Calculated properties

With r2SCAN ΔSCF, we obtain for Ag_Si in 4H-SiC (4H polytype, charge -3, on the Si site with 4 C at 1.88 to 1.89 Å, atom: Si with 4 C at 1.79 to 1.91 Å, 3.2 Å from the defect) (remark: such values missed their lab check; the frozen core may make Si's shifts 10 to 20% too large) a core-level Si 2p binding-energy shift (relative to the same site in the perfect crystal) of -1.45 eV, a core-level Si 2p binding-energy shift (relative to the mean over Si's sites in the perfect crystal) of -1.43 eV, an initial-state part of the Si 2p shift (relative to the same site in the perfect crystal) of -1.42 eV and a final-state (screening) part of the Si 2p shift (relative to the same site in the perfect crystal) of -0.03 eV.

Calculations on the 102 O atoms in amorphous indium gallium zinc oxide with an atomic ratio of In:Ga:Zn = 4:1:1 (pristine structure from quench run 6) with r2SCAN with semicore states (remark: such values missed their lab check; a learned potential made the glass) yield a mean size of the quadrupole coupling C_Q of ¹⁷O (over all) of 3.29 MHz, a mean size of the quadrupole coupling C_Q of ¹⁷O (over the 39 bonded to 3 metals) of 4.58 MHz, a mean size of the quadrupole coupling C_Q of ¹⁷O (over the 60 bonded to 4 metals) of 2.51 MHz and a mean size of the quadrupole coupling C_Q of ¹⁷O (over the 3 bonded to 5 metals) of 1.94 MHz.

With RPBE//r2SCAN+rVV10, we obtain for the reaction O-AlMe(OiPr)* + NH2 → O-AlMe(OCMe2)* + NH3 (hydrogen abstraction by a radical; following O-H* + AlMe2(OiPr) → O-AlMe(OiPr)* + CH4; the grafted Al is bonded to one O and one OH of the surface) on (101)-oriented alpha-cristobalite SiO2 with a silanol number of 4.9 OH/nm2 (all single silanols) (A_cell = 1.63 nm²) (remark: not checked against measurements; no other adsorption site was searched) an adsorption energy before reaction (negative if bound) of -0.37 eV.

With HSE06, we obtain for Au on Si's site near the interface of pseudomorphic Si0.75Ge0.25 on Si(001) (2.1 Å from interface 1 on the Si0.75Ge0.25 side, site with 4 Si neighbors) (remark: one site in one model) a net spin moment (charge state 0) of 1 μB, a length of the Au atom's shortest bond, to Si (charge state 0) of 2.408 Å, an intrinsic atomic orbital (IAO) charge of the Au atom (charge state 0) of 0.63 e and a largest Hirshfeld spin of one atom, on Au (charge state 0) of 0.18 μB.

With r2SCAN, we obtain for cubic SrTiO3 (Pm-3m) with H on 1.23% of the O sites (6.2×10²⁰ cm⁻³) (periodic array of neutral dopants, at the undoped r2SCAN lattice, no spin-orbit coupling) (remark: not checked against measurements) a shift of the valence band edge on doping (aligned at the host's cores) of -0.047 eV, a spectral weight kept by the valence band edge of 96 %, a share of the valence band edge on H of 0.0 %, a shift of the conduction band edge on doping (aligned at the host's cores) of 0.047 eV, a spectral weight kept by the conduction band edge of 99 % and a share of the conduction band edge on H of 0.0 %.

With HSE06, we obtain for the (Li_i–Li_Ga) defect complex in wurtzite GaN (charge +1, spin 1, about Cs symmetry, nucleus: Ga with 4 N at 1.93 to 1.94 Å, 1.94 Å from the atom with the most spin) (remark: the isotropic part lacks core polarization) a principal ⁶⁹Ga hyperfine value (smallest in size) of -44.7 MHz, a principal ⁶⁹Ga hyperfine value (middle in size) of -46.4 MHz and a principal ⁶⁹Ga hyperfine value (largest in size) of -47.5 MHz.

Calculations on a Zn atom (with a share of the trapped electrons; neighbours O at 1.98, 2.06 and 2.22 Å; nearest metal Ga at 2.49 Å; 3.62 Å from the defect) at an O vacancy holding one H (charge -1; as H on metal; the missing O was bonded to 2 Ga and 1 Zn; nearest metals Ga at 1.7 Å, Zn at 2.0 Å, Ga at 2.5 Å, Zn at 3.0 Å and Ga at 3.1 Å) in amorphous Ga-Zn oxide (Ga:Zn = 2:1) with LAK ΔSCF on r2SCAN geometries (remark: not checked against measurements; a learned potential made the glass; metals trap two of the electrons; without the cell's charged background, about 0.2 eV higher per unit of positive charge) yield a core-level Zn 2p binding-energy shift (relative to its element's mean in the defect-free film) of 0.02 eV.

Calculations on PH3 adsorbed on fluorinated α-Al2O3(0001) with 5.1 terminal F and 5.1 bridging F per nm² (molecular adsorption, coverage 0.73 nm⁻²) with r2SCAN+rVV10 yield a deformation energy of the surface of 0.80 eV, a deformation energy of the adsorbate of 0.12 eV, an interaction energy of the deformed adsorbate and surface of -1.67 eV, a nonlocal dispersion term of the adsorption energy of -0.19 eV, a zero-point energy change on adsorption of 0.10 eV and a highest harmonic wavenumber of the adsorbate of 2514 cm-1.

Calculations on cyclo[C(CH3)CH2CH2CH2CH2] adsorbed on Al-terminated D023-ZrAl3(110) with r2SCAN+rVV10//rev-vdW-DF2 (remark: the same calculation in rev-vdW-DF2 missed its lab check) yield a formation energy (against CH4(g) and H2(g)) of 4.68 eV.

With HSE06 ΔSCF on r2SCAN+rVV10 geometries, we obtain for a surface Hf atom (bonded to 4 O and 2 F, and to F of the adsorbate; 3.2 Å below the adsorbate-free surface's top heavy atom) beside intact adsorbed SiF4 on non-crystalline HfO2 carrying 6.7 fluorine atoms per nm² of surface (areal coverage of 0.84 per square nanometer) (remark: its lab check passed, but had no case like this; one small patch, and a learned potential made the glass; the surface is metastable, as it has a lower form; its calibration, in a metal, may not carry over; a bond of the surface opens; less sure for a transition metal in a compound) a core-level Hf 4f7/2 binding energy (from the vacuum level of the adsorbate-free surface, calibrated to one measured line) of 22.93 eV.

With harmonic transition-state theory on RPBE//rev-vdW-DF2, we obtain for Al(CH3)3* dissociation into Al(CH3)2* and CH3* on Cl-precovered Ru(0001) (5.9 Cl/nm²) (slab cell with a surface area of 1.02 nm²) (remark: may be too fast, as any rise to the separated fragments isn't counted; the reactant is unbound in this method, so this means little) a log10 of the forward rate constant in s⁻¹ (200 °C) of 12.0, a log10 of the forward rate constant in s⁻¹ (300 °C) of 12.2 and a log10 of the forward rate constant in s⁻¹ (400 °C) of 12.3.

Calculations on the elementary step Al(C2H5)3* → Al(C2H5)2* + C2H5* over the Al termination of Al3Ti(110) in the presence of preadsorbed chlorine (10.0 atoms/nm²) (slab cell with a surface area of 1.4 nm²) with harmonic transition-state theory on RPBE//rev-vdW-DF2 (remark: the layer has a lower arrangement that the search missed; the surface itself rearranges; may include a further rebuilding of the surface; no saddle was found on the path; may be too fast, as any rise to the separated fragments isn't counted) yield a log10 of the reaction probability per collision from the gas (300 °C, if the layer doesn't block it) of -11.7.

Calculations on NbN in Fm-3m (under uniaxial compression along [100], all other stress components relaxed) with r2SCAN (remark: in r2SCAN the structure is unstable, or nearly so, even before it's strained) yield a strain energy (at 23% compressive strain) of 2872.7 meV/atom, a strain energy (at 23.5% compressive strain) of 3052.8 meV/atom, a strain energy (at 24% compressive strain) of 3236.6 meV/atom, a strain energy (at 24.9% compressive strain) of 3565.8 meV/atom, a strain energy (at 26% compressive strain) of 3997.9 meV/atom and a strain energy (at 26.5% compressive strain) of 4197.8 meV/atom.

Calculations on an O atom (bonded to 2 In and 1 Zn; 2.97 Å from the defect) at an O vacancy (charge +2; the missing O was bonded to 1 In and 3 Zn; nearest metals Zn at 2.5 Å, In at 2.8 Å, Zn at 2.9 Å, Zn at 3.0 Å and Zn at 3.1 Å) in amorphous indium zinc oxide with an atomic In:Zn ratio of 1:2 with HSE06 on r2SCAN geometries (remark: such values missed their lab check; a learned potential made the glass) yield a quadrupole coupling C_Q of ¹⁷O of 4.14 MHz.

With r2SCAN, we obtain for an O atom (bonded to 2 In and 1 Ga; 3.56 Å from the defect) at interstitial H (charge -1; as a hydroxyl; nearest metals In at 2.6 Å, In at 2.6 Å, Ga at 2.7 Å, In at 2.7 Å and Ga at 3.0 Å) in amorphous indium gallium zinc oxide with an atomic ratio of In:Ga:Zn = 3:2:1 (remark: not checked against measurements; a learned potential made the glass; it may ionize in a larger cell; metals trap two of the electrons, and in HSE06 such forms are almost never as stable as charge +1; without the cell's charged background, about 0.2 eV higher per unit of positive charge; with the core hole its sign may differ) an initial-state O 1s binding-energy shift (relative to its element's mean in the defect-free film) of -0.08 eV and an initial-state O 1s binding-energy shift (relative to the same atom without the defect) of 0.03 eV.

Calculations on an N vacancy with added 2 H near the interface of Si3N4 on the polar faces of Al0.25Ga0.75N (1.2 Å into the amorphous Si3N4 from interface 1, the metal face, (0001), of Al0.25Ga0.75N against Si3N4) with HSE06 (remark: one site in one model; a metastable level; the glass itself may hold the carrier; this method missed its lab check) yield a transition level above valence band of Al0.25Ga0.75N (+2/+1) of 0.94 eV.